Computed values

Zn3MgO4, (100)-oriented film, thickness ~11 Å, Sn replacing the outermost Zn atoms by DFT-r2SCAN -> ionization energy 4.76 eV
Ni2Pt, (010)-oriented film, ~11 Å thick by HISS (remark: doubtful: the cells may be in different spin or electronic states, so their differences needn't come from the stated change) -> work function 4.90 eV
Ag2GaBO4 [I-4], (100) surface, 12.1 Å film by DFT-PBEsol -> ionization energy 5.61 eV
Sc3LuCS3 [Amm2] by PET-OMAD-S (machine-learned potential) -> energy of formation -1.70 eV/atom
CuRh3Fe2(10-10) slab [P-3m1], 10.8 Å thin film by DFT-HSE06 (remark: doubtful: it includes the strain energy of another functional's geometry) -> surface energy 2.27 J/m2
Bi4Zr3Hf [Pmmn], Na_Hf, substituted fraction x = 1/4 by DFT-HSE06 -> density of states within about 0.4 eV of the Fermi level 0.459 states/eV per atom
InZnY2(1 1 0) slab [P4/mmm], 10.1 Å thin film by EV93 -> density of states within about 0.2 eV of the Fermi level 0.991 states/eV per atom
Al2S3 [I41md] by DFT-PBEsol -> volume 23.6 Å³/atom
AlGd, (110)-oriented film, ~8 Å thick by DFT (LDA) -> net moment 3.64 μB/atom
RuSr2LiO6 [Fm-3m], neutral v_Sr, simulation box of 40 atoms by DFT (LDA) -> density of states within about 0.4 eV of the Fermi level 0.417 states/eV per atom
BiIrS(1 0 0) slab [Pca21], 6.1 Å thin film by rVV10 (remark: doubtful: it includes the strain energy of another functional's geometry) -> surface energy 1.00 J/m2
Pb8S3Se4Te [P4/mmm], Br_Se (site 2 of 2), substituted fraction x = 1/8 by DFT (LDA) (remark: doubtful) -> net spin moment of the cell 0.000 μB, largest spin moment on one atom 0.000 μB
Hg7ZnTe8 [Amm2], Au substituting for Hg (site 2 of 4), 1 in 14 by BEEF-vdW -> calculated gap between filled and empty levels 0.000 eV
AuPdLa2Mg4 [Amm2], neutral N_i, 32-atom simulation cell, with respect to the elemental phases by DFT-PBEsol -> defect formation energy -1.43 eV
PdCoSb4 [P21/c] by DFT-HSE06 -> calculated band gap 0.00 eV
B2 NiMn [Pm-3m], Sn substituting for Mn, 1 in 16 by DFT (LDA) (remark: doubtful) -> net spin moment of the cell 66.15 μB
Pb3Zr5As [P63/mcm] by DFT-r2SCAN -> lattice constant a 8.752 Å, lattice constant c 6.036 Å
antiperovskite SnSr3O [Pm-3m] by optPBE-vdW -> energy of formation -1.66 eV/atom
Mo7TaN8 [Cm], O_N (site 5 of 6), substituted fraction x = 1/16 by DFT-HSE06 -> density of states within about 0.4 eV of the Fermi level 0.246 states/eV per atom
GaIn2P2As(0 1 0) slab [Cm], 4.1 Å thin film by DFT-HSE06 -> calculated smallest direct gap 2.481 eV
Al6N5P [R3] by LAK -> calculated band gap 3.72 eV
AlScSe3 [Cmc21] by r2SCAN+D3(BJ) -> calculated band gap 1.33 eV
AuIrTi4 [P4/mmm] by DFT-HSE06 -> calculated band gap 0.00 eV
Ga6NP4As [R3] by DFT-r2SCAN -> hole mass (harmonic mean over directions) 0.381 m_e